First-principles data

monoclinic Sc4AsSe2S (P2/m) | r2SCAN meta-GGA | DOS at the Fermi level 0.48 per eV per atom
cubic tantalum rhodium aluminum carbide Ta3RhAl2C (Fd-3m) | r2SCAN meta-GGA | DOS at the Fermi level 0.31 per eV per atom
orthorhombic lanthanum ruthenium boride LaRu2B2 (Fddd) | r2SCAN meta-GGA | DOS at the Fermi level 0.38 per eV per atom
tetragonal intermetallic TiV4Fe5 (P4/mmm) | r2SCAN meta-GGA | DOS at the Fermi level 0.74 per eV per atom